Computed values

Compound	Case	Functional	QTAIM charge of the Sr atom [e]	Q$_{Bader}$(ligands, total) [e]	Sr atom outward displacement [angstrom]	Shortest Sr-surface bond distance, d$_{min}$ [angstrom]	Number of remaining Sr–surface bonds
SrF2(111)	top Sr atom (originally bonded to 7 F) carrying 1 PMe3, 1.29 nm² cell	r2SCAN+rVV10	1.70	0.04	0.06	2.51	7